{"formula": "Bi2Fe2Cs", "sg": "I4/mmm", "xc": "optB88-vdW", "remark": "doubtful: it includes the strain energy of another functional's geometry", "formation energy per atom [eV/atom]": 0.08}
{"formula": "PtGeS", "sg": "Pca2_1", "xc": "HSE06", "remark": "doubtful: it includes the strain energy of another functional's geometry", "formation energy per atom [eV/atom]": -0.71}
{"formula": "AsS2", "sg": "C2/m", "xc": "rev-vdW-DF2", "formation energy per atom [eV/atom]": -0.18}
{"formula": "Ta2Co3Al", "sg": "P4/mmm", "xc": "vdW-DF-C09", "remark": "doubtful: it includes the strain energy of another functional's geometry", "formation energy per atom [eV/atom]": -0.33}
{"formula": "Sn5Se7", "sg": "P-3m1", "xc": "LDA", "remark": "doubtful: it includes the strain energy of another functional's geometry", "formation energy per atom [eV/atom]": -0.37}
{"formula": "Al6N3P2As", "sg": "Pmm2", "xc": "vdW-DF-C09", "remark": "doubtful: it includes the strain energy of another functional's geometry", "formation energy per atom [eV/atom]": -0.67}
{"formula": "C32H26P2O4", "sg": "P-1", "xc": "LDA", "remark": "doubtful: it includes the strain energy of another functional's geometry", "formation energy per atom [eV/atom]": -0.15}
{"formula": "Ni4Pt3PdCo6", "sg": "P1", "xc": "PBEsol", "formation energy per atom [eV/atom]": -0.04}